Simulation summary

Compound	Case	Theory	Average first-shell Co–Br distance [Å]	Mean cobalt–oxygen distance for inner-sphere water ligands [Å]	H-bond count with outer waters (solute as donor)	Number of hydrogen bonds donated to the solute by outer-shell water molecules
neutral complex [CoBr₂(H₂O)₄] in water	octahedral, quartet	B3LYP-D4/C-PCM with 12 explicit outer waters	2.720	2.123	8	8